First-principles data

PBEsol run on Sb₂Sn₂Ti₃ (001) surface (#12), 10.7 Å thick layer finished: work function = 4.47 eV
PBE run on MoTi (100) surface (#65), 6.3 Å thick layer finished: mean distance to the nearest neighbour = 2.588 Å, distance between the film's outermost nuclei = 4.670 Å, shortest distance between two atoms = 2.587 Å
PBE run on InLi₃ (110) surface (#225), 4.7 Å thick layer finished: mean distance to the nearest neighbour = 2.869 Å, distance between the film's outermost nuclei = 3.148 Å, shortest distance between two atoms = 2.861 Å
PBEsol run on Au₂PSbSi (#38) finished: density of states within about 0.4 eV of the Fermi level = 0.389 states/eV per atom
PBEsol run on CdHgSTe (11-20) surface (#160), 6.5 Å thick layer finished: ionization energy = 5.37 eV
PBEsol run on AgCl₆InK₂ (#225) finished: shear modulus (Hill average) = 9.28 GPa, Young's modulus (Hill average) = 25.52 GPa, elastic constant C11 = 57.03 GPa, elastic constant C12 = 22.29 GPa, elastic constant C44 = 5.94 GPa, Poisson's ratio (Hill average) = 0.374
MACE-MPA-0 (machine-learned potential) run on CoNiSi₄ (#123), neutral Si antisite on the Ni site (SiNi), 24 atoms per supercell, pure elements as reference finished: formation energy = 2.88 eV
PBE run on Al₄As₃P (#25) finished: formation energy = -0.52 eV/atom